DFT results

* tetragonal Pt3Ta2 (I4/mmm, no. 139): DFT-PBEsol formation energy -0.64 eV per atom
* trigonal PtSn3S3Se5 (P3m1, no. 156): rev-vdW-DF2 (remark: doubtful: it includes the strain energy of another functional's geometry) formation energy -0.38 eV per atom
* tetragonal Ga2Co2LaB (P4/mmm, no. 123): hybrid DFT (HSE06) formation energy -0.42 eV per atom
* hexagonal SnAuSr (P63/mmc, no. 194): hybrid DFT (HSE06) (remark: doubtful: it includes the strain energy of another functional's geometry) formation energy -0.67 eV per atom
* trigonal Li2KCsTe2 (P-3m1, no. 164): DFT-PBEsol formation energy -1.01 eV per atom
* Ca2As2O7 (P-1): DFT-PBEsol formation energy -2.15 eV per atom
* tetragonal CdLi2SiSe4 (I-42m, no. 121): rSCAN (remark: doubtful: it includes the strain energy of another functional's geometry) formation energy -0.97 eV per atom
* trigonal Pb4S3SeTe4 (P3m1, no. 156): rVV10 formation energy -0.07 eV per atom
* tetragonal GaYO2Te (P4mm, no. 99): DFT (r2SCAN) formation energy -2.28 eV per atom
* hexagonal CuSc6P2 (P-62m, no. 189): DFT (LDA) (remark: doubtful) formation energy -0.78 eV per atom
* InGa4As5 (Imm2): DFT (LDA) (remark: doubtful: it includes the strain energy of another functional's geometry) formation energy -0.31 eV per atom
* chalcopyrite MgGeAs2: MACE-MPA-0 (machine-learned potential) formation energy -0.27 eV per atom
* rhombohedral Zn4PdY (R3m, no. 160): SG4 formation energy -0.39 eV per atom
* CsGaGeBrCl5 (P1): DFT-PBEsol formation energy -1.24 eV per atom
* In3AlBi4 (P-4m2): PET-OMat-S (machine-learned potential) formation energy 0.06 eV per atom
* rhombohedral Ga4MgP4S (R3m, no. 160): hybrid DFT (HSE06) (remark: doubtful: it includes the strain energy of another functional's geometry) formation energy -0.69 eV per atom
* tetragonal ZnMoNb2 (P4/mmm, no. 123): MACE-MPA-0 (machine-learned potential) formation energy -0.07 eV per atom
* tetragonal CdMg2O3 (P42/mmc, no. 131): DFT (r2SCAN) formation energy -2.21 eV per atom
* monoclinic TaTiMg2N4 (P2/m, no. 10): DFT-PBEsol formation energy -1.36 eV per atom
* tetragonal Ag2SrSe2 (I4/mmm, no. 139): BLYP formation energy -0.90 eV per atom
* tetragonal PdBaSi3 (I4mm, no. 107): mBEEF formation energy -0.45 eV per atom
* orthorhombic Ba4SSe3 (Pmmm, no. 47): PET-MAD-S 1.6+D3(BJ) (machine-learned potential) formation energy -2.46 eV per atom
* rhombohedral Zn5S4Te (R3m, no. 160): SevenNet-0+D3(BJ) (machine-learned potential) formation energy -0.73 eV per atom
* rhombohedral GeSi7C2 (R3m, no. 160): DFT-PBEsol formation energy 0.32 eV per atom